Computed values

hexagonal GeNb3S6 (space group P6_322); r2SCAN+rVV10; formation energy -1.14 eV/atom